First-principles data

Task: estimate the BEEF-vdW result for Mo8Cr (I4/mmm).
Answer: electronic density of states near the Fermi level (within about 0.2 eV) 0.657 states/eV per atom

Q: What does r2SCAN meta-GGA give for orthorhombic SrPd5Ge2 (Immm) ((001) in-plane biaxial strain of +1.2%)?
A: The theoretical VBM–CBM gap is 0.00 eV.